According to DFT-r2SCAN, monoclinic Cu3SrGe2 (C2/m, No. 12) has a shortest interatomic distance of 2.379 angstrom.